a 4-atom Mg cluster on α-cristobalite SiO2(101) with 2.4 OSiMe3 and 2.4 OH per nm², lowest form found, unreacted with the surface by PBEsol (remark: the same calculation in r2SCAN+rVV10 missed its lab check; a cluster changed between flat and heaped in this method; the flat form isn't level) -> formation energy per atom with respect to bulk metal 1.23 eV, E_b = (E_slab + n E_atom − E_cluster/slab)/n 0.49 eV